Q: What does r2SCAN+rVV10 give for a chromium atom occupying an iron lattice site (Cr_Fe) in beta-lithium ferrophosphate (1 in 4) (remark: doubtful: the reference from which the result counts may be unsound)?
A: The energy of substitution is -0.91 eV.

Task: estimate the DFT (r2SCAN) result for a gold atom occupying a platinum lattice site (Au_Pt) (site 1 of 5) in Ag5Pt7 in Pmm2, No. 25 (1 in 21).
Answer: energy of substitution -0.02 eV

Q: What does HISS give for a (100) slab of MnSr2O3Cl in P4/nmm, No. 129 (3.9 Å film) (remark: doubtful: this k-mesh is coarse for a metal)?
A: The IP is 5.89 eV.

Q: What does r2SCAN+rVV10 give for the (010) surface of BaHOCl in Pnma (11.9 Å film) (remark: doubtful: it includes the strain energy of another functional's geometry)?
A: The E_surf is 0.43 J/m^2.